Task: estimate the r2SCAN+rVV10 result for rhombohedral Na₃MnSn₃Se₈ in R3̄m.
Answer: V/N 24.8 A^3/atom